Crystal	Symmetry	Case	Theory	Remark	Result
the reaction CHCCCC* → CHCCC* + C* on Al/Ru-terminated RuAl(110)	-	-	harmonic transition-state theory on rev-vdW-DF2	this method missed its lab check on barriers	log10 of the forward rate constant in s⁻¹ (200 °C) 2.5; log10 of the forward rate constant in s⁻¹ (300 °C) 4.4; log10 of the forward rate constant in s⁻¹ (400 °C) 5.8; log10 of the backward rate constant in s⁻¹ (300 °C, per site at unit coverages) 0.2
a-In–Ga–Zn–O with cation ratio In:Ga:Zn = 2:1:3	-	Zn atom (neighbours O at 1.98, 2.16, 2.17, 2.25 and 2.37 Å; H at 1.74 Å; nearest metal Zn at 2.48 Å; 1.74 Å from the defect) at an O vacancy holding one H (charge +1; as H on metal; the missing O was bonded to 1 In, 1 Ga and 2 Zn; nearest metals Zn at 1.8 Å, Zn at 1.9 Å, In at 2.2 Å, Ga at 2.3 Å and Zn at 3.4 Å)	LAK ΔSCF on r2SCAN geometries	not checked against measurements; a learned potential made the glass; without the cell's charged background, about 0.2 eV higher per unit of positive charge	core-level Zn 2p binding-energy shift (relative to its element's mean in the defect-free film) 0.15 eV
O2 adsorbed on the clean Cu(110) surface	-	undissociated, 0.93 molecules/nm²	r2SCAN+rVV10	at best metastable, as a reacted form is lower in r2SCAN+rVV10	shortest bond from adsorbate O to surface Cu 1.94 Å; largest change in O-O bond length on adsorption 0.334 Å
reaction Ru(C6H6)(chd)* + O* → Ru(C6H6)* + cyclo[CH(O)CH2CH2CHCHCH]* on Ru(10-15) precovered with 5.9 O per nm²	-	1.69 nm² cell, chd: 1,3-cyclohexadiene	optB88-vdW//rev-vdW-DF2	the same calculation in rev-vdW-DF2 missed its lab check on clean surfaces' barriers; the layer rearranges into a higher form than its reference, and a lower one may exist; an adsorbate's ring lies on the surface, and has nearly left its metal; the barrier may be far too high, as the path may not begin at the reactant's lowest pose; the search may have missed a lower arrangement of the layer; the barrier may be too low, as DFT didn't follow the whole path; a lower path may have been missed; DFT didn't follow the whole path	activation barrier from the separately adsorbed reactants 1.76 eV
tantalum(V) nitride	Cmcm	Mn_{Ta} center, occupying 8f with 6 N neighbours at an average 2.09 Å	HSE06	-	distance from the Mn atom to its nearest neighbour, N (charge +1) 1.81 Å; displacement of the Mn atom from the lattice site (charge +1) 0.14 Å; distance from the Mn atom to its nearest neighbour, N (charge -1) 1.95 Å; displacement of the Mn atom from the lattice site (charge -1) 0.09 Å; distance from the Mn atom to its nearest neighbour, N (charge -2) 1.95 Å; displacement of the Mn atom from the lattice site (charge -2) 0.17 Å
wurtzite gallium(III) nitride	P6_3mc	(N_{i}–Ge_{Ga}) defect complex, charge-state-specific ground-state geometry	DD-r2SCAN	not checked against measurements	transition level above valence band (+1/0) 2.06 eV; pressure coefficient of the transition level's height above the valence band (+1/0) -2 meV/GPa; pressure coefficient of the transition level's depth below the conduction band (+1/0) 40 meV/GPa
O interstitial close to the Si(001)/HfO2 interface	-	0.9 Å into the Si from interface 2, the lower (001) face of Si against HfO2, bonded to 2 Si at charge 0, bonded to 2 Si at charge -2, Fermi level at the VBM of Si, against O2 molecules	HISS	one site in one model; not checked against measurements	formation energy (charge 0) -3.84 eV
SiH4(ad) → SiH3(ad) + H(ad) on Cp/Mo(110) (Cp precoverage 2.3 × 10¹⁴ cm⁻²)	-	surface cell area 1.75 nm²	harmonic transition-state theory on optB88-vdW//rev-vdW-DF2	the same calculation in rev-vdW-DF2 missed its lab check on clean surfaces' barriers	log10 of the backward rate constant in s⁻¹ (300 °C, per site at unit coverages) 9.1; log10 of the reaction probability per collision from the gas (300 °C, if the layer doesn't block it) 0.0
bixbyite In2O3	Ia-3	Ga on In's site next to N on O's site, charge +3, spin 1, on the In site with 6 O at a mean 2.19 Å, about C1 symmetry, nucleus: In with 6 O at 2.09 to 2.48 Å, 3.36 Å from the atom with the most spin	r2SCAN on HSE06 geometries	the ground state is unsure	quadrupole coupling eQVzz/h of ¹¹⁵In 280 MHz; net spin on the atom (in its Voronoi cell) 0.007 electrons
O(2×1)/W(110) with threefold-hollow adsorption at θ_O = 0.5	-	surface W atom (bonded to O and 10 W, and to F of the adsorbate; 1.2 Å below the adsorbate-free surface's top heavy atom; one of 3 alike) beside reacted MoF6 (split into F5Mo (on O and W) and F (on W)), surface concentration Γ = 0.88 nm⁻²	RPBE ΔSCF on r2SCAN+rVV10 geometries	its lab check passed, but had no case like this; other products may be lower	core-level W 4f7/2 binding energy (from the Fermi level, calibrated to one measured line) 31.73 eV; core-level W 4f7/2 binding-energy shift (relative to the substrate's own line) 0.34 eV
WF6 on mixed Cl/NH-terminated β-Si3N4(0001), 6.0 Cl and 6.0 NH per nm²	-	undissociated, 0.67 molecules/nm²	RPBE-D3//r2SCAN+rVV10	not checked against measurements; at best metastable, as a reacted form is lower in r2SCAN+rVV10	adsorption energy (negative if bound) -0.23 eV
clean Pt(111)	-	Br atom (bonded to 3 Pt of the surface) of reacted HBr (split into Br (on Pt) and H (on Pt)), surface concentration Γ = 0.94 nm⁻²	RPBE ΔSCF on r2SCAN+rVV10 geometries	other products may be lower	core-level Br 3d5/2 binding energy (from the Fermi level, calibrated to one measured line) 69.07 eV
polar orthorhombic HfO2 (space group Pca2_1) with 6.25% of the cations replaced by La and 3.12% of the anions replaced by H	-	zero stress, single Hf30La2O62H2 SQS, single domain, axis 1 ∥ long axis, axis 3 ∥ P (fluorite reference)	r2SCAN+rVV10	not checked against measurements	piezoelectric constant d33 -2.4 pm/V; piezoelectric constant d31 -2.9 pm/V; piezoelectric constant d32 -1.8 pm/V; piezoelectric constant d15 -2.9 pm/V; piezoelectric constant d24 5.8 pm/V; piezoelectric constant d33,f of a clamped film (along c) -3.92 pm/V
the gas-phase oxidative addition IrH(CO)3 + SiH2Cl2 → IrH(SiH2Cl)Cl(CO)3	-	-	ωB97X-D3(BJ)	-	Hirshfeld charge on the Ir in the product 0.04 e
amorphous InGaO_x (In/Ga = 1/2)	-	In atom (neighbours O at 2.07, 2.15, 2.23 and 2.27 Å; nearest metal Ga at 3.15 Å; 5.0 Å from the defect) at an O vacancy holding one H (charge 0; as H on metal; the missing O was bonded to 3 Ga; nearest metals Ga at 1.6 Å, Ga at 2.2 Å, Ga at 2.6 Å, Ga at 2.8 Å and Ga at 3.1 Å)	r2SCAN	not checked against measurements; a learned potential made the glass; this method's Ga and In couplings were 30 to 70% too small in two measured radicals; the isotropic part lacks core polarization; this form is never the stable one in HSE06	isotropic ¹¹⁵In hyperfine coupling 1829 MHz; principal ¹¹⁵In hyperfine value (smallest in size) 1777 MHz; principal ¹¹⁵In hyperfine value (middle in size) 1782 MHz; principal ¹¹⁵In hyperfine value (largest in size) 1928 MHz
monoclinic ZrO2	P21/c	Nb on Zr's site, charge -1, spin 1, about C1 symmetry, nucleus: Zr with 7 O at 2.07 to 2.26 Å, 3.43 Å from the atom with the most spin	DD-PBE0 on HSE06 geometries	not checked against measurements	quadrupole coupling eQVzz/h of ⁹¹Zr -20.4 MHz
dissociation of adsorbed Si3H8 into adsorbed SiH3SiHSiH3 and H on CO-precovered Ni/Si-terminated NiSi(111) (8.6 CO/nm²)	-	surface cell area 1.16 nm²	r2SCAN+rVV10//rev-vdW-DF2	the same calculation in rev-vdW-DF2 missed its lab check on clean surfaces' barriers; the surface itself rearranges; the barrier may be too high, as the path starts above the reactants' lowest state; the layer rearranges into a higher form than its reference, and a lower one may exist	activation barrier from the adsorbed reactant 1.77 eV
titanium disilicide	Fddd	isolated [100] wire in vacuum, 1.57 nm in diameter,, a < b < c setting, 66 atoms per wire unit cell, composition Ti22Si44	PBEsol on rescaled r2SCAN geometries	this method missed its lab check on elements' work functions; partly reconstructed from the ideal cut	work function 4.31 eV
NH3* → NH2* + H* on I-precovered Al/Co-terminated CoAl(110) (3.3 I/nm²)	-	surface cell area 0.91 nm²	rev-vdW-DF2	this method missed its lab check on clean surfaces' barriers	activation barrier from the adsorbed reactant 0.89 eV; reverse activation barrier from the separately adsorbed products 1.41 eV; energy of the transition state less that on the clean surface, both relative to the gas -0.14 eV
an O vacancy with added F near the interface of monoclinic HfO2(001) on amorphous SiO2	-	1.5 Å into the monoclinic HfO2 from interface 1	HSE06	one site in one model; shallow levels aren't counted	stable charge with the Fermi level at the VBM of monoclinic HfO2 1 e; stable charge with the Fermi level at the CBM of monoclinic HfO2 -1 e
the reaction Hf(NH3)Br2* → Hf(HBr)(NH2)Br* on Hf/N-terminated HfN(100)	-	-	rev-vdW-DF2	this method missed its lab check; only an estimate, as no saddle converged	activation barrier from the adsorbed reactant 1.60 eV
a-In–Ga–Zn–O with cation ratio In:Ga:Zn = 1:1:4	-	O atom (bonded to 2 In and 2 Zn; 3.58 Å from the defect) at an O vacancy (charge +2; the missing O was bonded to 2 In and 2 Zn; nearest metals Zn at 2.2 Å, Zn at 2.2 Å, Ga at 2.7 Å, In at 2.8 Å and In at 2.9 Å)	HSE06 on r2SCAN geometries	such values missed their lab check; a learned potential made the glass	quadrupole coupling C_Q of ¹⁷O 1.93 MHz
unsupported 6-cation-layer (111) slab cleaved from ferroelectric o-ZrO2 (Pca21)	-	polar direction c, 1×2 lateral cell, positive face capped with 2 OH⁻ and negative face with 2 H⁺, 2 Al atoms on the Zr sublattice and 1 vacant O site per 92 Å² cell, dopants confined to the outermost cation layer of the negative-polarity face	r2SCAN on r2SCAN+rVV10 geometries	not checked against measurements; includes a lasting rearrangement of the host	solution energy (taking up corundum and giving off monoclinic ZrO2) 0.536 eV per Al
H transfer to the surface (Si3H8* → SiH3SiHSiH3* + H*) on the Si-terminated TaSi2(10-12) slab with a preadsorbed F layer of 15.7 atoms nm⁻²	-	surface cell area 1.53 nm²	RPBE//rev-vdW-DF2	the layer has a lower arrangement that the search missed; the surface itself rearranges; counts from the reactant's rearranged layer; the top may be too high, as its layer is in a higher form than the reactant's; the search may have missed a lower arrangement of the layer; may include a further rebuilding of the surface	energy of the transition state relative to the gas-phase reactant 2.71 eV
a 2-atom Nb cluster on bare GaAs(110)	-	lowest form found, unreacted with the surface	rev-vdW-DF2	the same calculation in r2SCAN+rVV10 missed its lab check; an atom lies within the surface; rests on an intact structure that is metastable against reacting with the surface; the program warned about an electronic state	binding energy per atom against free atoms (positive if bound) 5.48 eV
hydroxylated monoclinic HfO2(-111), with 2.3 terminal OH and 2.3 bridging OH per nm², then modified (OH replaced by Br: 0.8 per nm²)	-	recoil ejection of Br from the surface, kick along the outward normal to the Br atom, which has 3 Br-Hf bonds to the surface and is outermost, 1.31 nm² cell at 0 K	r2SCAN molecular dynamics	not checked against measurements; it probably comes clear as an ion, and the cost of making it neutral is counted; from the kinematics of one elastic head-on hit from behind, so not a sputtering threshold	minimum He ion energy to give the threshold recoil 30.3 eV; minimum Ne ion energy to give the threshold recoil 8.55 eV; minimum Ar ion energy to give the threshold recoil 6.19 eV; minimum Kr ion energy to give the threshold recoil 5.51 eV; minimum Xe ion energy to give the threshold recoil 5.85 eV; minimum electron energy to give the threshold recoil 172 keV
amorphous As2Se3 network	-	reaction As-Se + NH3 → As-NH2 + H-Se of one molecule with one As-Se bond, scission of a representative 2.42 Å bond, with 3 Se around the attacked arsenic and 2 As subtending 100° at the leaving selenium	rev-vdW-DF2 on r2SCAN+rVV10 geometries	barely checked against measurements; a learned potential made the glass; probably about 0.2 eV too low, to judge by coupled cluster on molecules	transition-state energy (relative to the free gas and the empty glass) 1.49 eV; activation barrier (from the molecule's lowest state beside the bond) 1.20 eV
a-In–Ga–Zn–O with cation ratio In:Ga:Zn = 3:1:2	-	Ga atom (bonded to 4 O; 3.80 Å from the defect) at an O vacancy holding one H (charge -1; as H on metal; the missing O was bonded to 1 In and 2 Zn; nearest metals Zn at 1.8 Å, Zn at 2.0 Å, In at 2.1 Å, In at 3.3 Å and Ga at 3.4 Å)	LAK on r2SCAN geometries	such values missed their lab check; a learned potential made the glass; it may ionize in a larger cell; metals trap two of the electrons, and in HSE06 such forms are almost never as stable as charge +1	quadrupole coupling C_Q of ⁷¹Ga 14.6 MHz
the reaction MoH2Cp2* + H* → MoH2(Cp)* + CpH* on Si-terminated tetragonal MoSi2(112) precovered with 7.3 H per nm²	-	1.65 nm² cell	r2SCAN+rVV10//rev-vdW-DF2	the same calculation in rev-vdW-DF2 missed its lab check on clean surfaces' barriers; the surface itself rearranges; the path may rise further; only an estimate, as no saddle converged	activation barrier from the separately adsorbed reactants 1.78 eV
tetragonal (P42/nmc) ZrO2 with Sn on 6.25% of the cation sites	-	clamped to the polar phase's (111) plane at +2% biaxial strain, in its own lowest orientation, one quasi-random Zr30Sn2O64 cell	HSE06 on r2SCAN+rVV10 geometries	not checked against measurements; the tetragonal cell is distorted, and is tetragonal only on average	calculated band gap (counting any defect levels) 5.7 eV
aqueous cleavage of the Ge-Si bond of GeH2-Si on an edge of a ten-atom cage cut from silicon and capped with H, as on a (100) face, with Si elsewhere (a cluster model of SiGe) by OH⁻	-	3 additional explicit water molecules, 1 M etchant, direct pathway without adduct formation	PBE0-D3(BJ)/SMD//B3LYP-D4	this method missed its lab check; no saddle was found, so a constrained structure stands in for it	Gibbs energy of the first transition state relative to the separated reactants (Ge-O forms, Ge-Si breaks and H transfer, 25 °C) 106.9 kJ/mol
one Ag adatom at the A step of Pd(111), the step with a square microfacet	-	-	transition-state theory on PBEsol	the same calculation in r2SCAN+rVV10 missed its lab check on barriers; only a scale, as the barrier is under 3 kT	rate per path of hopping on the terrace (100 °C) 8.7e+10 s⁻¹; rate per path of hopping on the terrace (250 °C) 1.9e+11 s⁻¹; rate per path of hopping on the terrace (400 °C) 3e+11 s⁻¹